Formula; Symmetry; System; Theory; Remark; E_form [eV atom⁻¹]
AlInSe2; Pmmn; 2 + 2 superlattice; PBEsol; -; -0.55
MoPdNi2Ge2; P4mm; -; AM05; doubtful: it includes the strain energy of another functional's geometry; -0.30